r²SCAN+rVV10 run on a free-standing (101) film of 7 cation layers cut from polar orthorhombic (Pca21) Hf0.5Zr0.5O2, polar axis c, Hf and Zr in alternate planes, bare (remark: not checked against measurements) finished: E(parent bulk) − E(monoclinic P21/c bulk) = 38.7 meV per cation, E_vac(P+ face) − E_vac(P− face) = -1.91 eV
r²SCAN on r²SCAN+rVV10 geometries run on isolated slab with 5 metal-atom layers built from bulk ferroelectric Pca21 HfO₂ in the (001) orientation, polar axis ∥ c, adsorbate-free, P+ and P− faces refer to the as-cut slab (remark: not checked against measurements) finished: E(parent bulk) − E(monoclinic P21/c bulk) = 61.7 meV per cation